{"formula": "pristine (110) facet of InP", "case": "reaction H2O(g) → OH* + H* (dissociative adsorption; OH goes to the In atom and H to the P atom) at two top atoms that face each other across a trough (bare In and bare P), 1.47 nm² cell", "xc": "transition-state theory on rev-vdW-DF2//r2SCAN+rVV10", "remark": "r2SCAN+rVV10 missed its lab check on barriers", "log_10 r for barrier crossing from the gas phase (r in s⁻¹ per unoccupied site, p = 1 Torr, T = 400 °C)": 3.4, "log_10 r for barrier crossing from the gas phase (r in s⁻¹ per unoccupied site, p = 1 Torr, T = 550 °C)": 3.3, "log_10 r for barrier crossing from the gas phase (r in s⁻¹ per unoccupied site, p = 1 Torr, T = 700 °C)": 3.3, "base-10 logarithm of the forward reaction rate constant (s⁻¹) from the adsorbed complex at 400 °C": 7.9, "base-10 logarithm of the forward reaction rate constant (s⁻¹) from the adsorbed complex at 550 °C": 8.8, "base-10 logarithm of the forward reaction rate constant (s⁻¹) from the adsorbed complex at 700 °C": 9.5}
{"formula": "α-cristobalite SiO2(101) with an F coverage of 4.9 nm⁻²", "case": "etch step (*O)2SiF2 + Cl(g) → (*O)SiClF2 + *O• (Cl• breaking the Si-O back bond, from the Si side; once the site has reacted with 1 HF), 1.63 nm² cell", "xc": "HSE06-D3(BJ)//r2SCAN+rVV10", "remark": "this method missed its lab check on barriers; semilocal DFT tends to lower or remove radicals' barriers; without the halogen atom's spin-orbit coupling", "saddle-point energy relative to the separated reactants [eV]": 1.49}
{"formula": "wurtzite GaN", "sg": "P6_3mc", "case": "F interstitial, charge +1, no free-carrier scattering, 1e20 defects/cm³, averaged over directions", "xc": "r2SCAN + T-matrix and Boltzmann transport", "remark": "this method missed its lab check on dopants that give free carriers; the defect's scattering is probably a little low; rough, as an atom is too loosely held to be harmonic; its structure depends on the supercell's size", "phononic thermal conductivity k_ph at 200 K [W/(m·K)]": 137, "phononic thermal conductivity k_ph at 400 K [W/(m·K)]": 85.2, "phononic thermal conductivity k_ph at 600 K [W/(m·K)]": 63.2}
{"formula": "HfO2(-111) (monoclinic, fluorinated, 18.3 F/nm²)", "case": "recoil ejection of HfF from the surface, kick 25° from the outward normal at a random open azimuth to the group HfF as a whole, which has 3 Hf-O and 4 Hf-F bonds to the surface and whose Hf lies 1.78 Å below the highest atom, 1.31 nm² cell at 0 K, one trajectory after a recoil of 13.0 eV, the departing fragment being the kicked atoms with any ligands that hung on them, less any that have broken away", "xc": "r2SCAN molecular dynamics", "remark": "may be off, as the trajectory didn't conserve energy well", "magnetic moment within the departing fragment's atomic spheres at 183.6 fs [μ_B]": 0.00, "magnetic moment within the departing fragment's atomic spheres at 226.28 fs [μ_B]": 0.00, "magnetic moment within the departing fragment's atomic spheres at 308.32 fs [μ_B]": 0.00, "magnetic moment within the departing fragment's atomic spheres at 386.67 fs [μ_B]": 0.00}